Simulation summary

Formula & Symmetry & Functional & Remark & Highest zone-center phonon frequency [cm-1] \\
\hline
alpha-ThSi2-type LaGe$_2$ & I4$_1$/amd, #141 & HSE06 & without LO-TO splitting & 218 \\